Calculated properties

| crystal | system | method | remark | energy of the overall reaction per atom removed [eV] |
|---|---|---|---|---|
| fluorine-terminated rutile SnO<sub>2</sub>(110) at 9.3 F nm⁻² | reaction Sn* + 4 F* + 2 THF(g) → Sn vacancy + SnF4(THF)2(g) at a top Sn atom (originally bonded to 5 O and 1 F), simulation cell with a 1.29 nm² cross-section parallel to the surface | RPBE//r2SCAN+rVV10 | not checked against measurements; sensitive to the slab's thickness | 1.90 |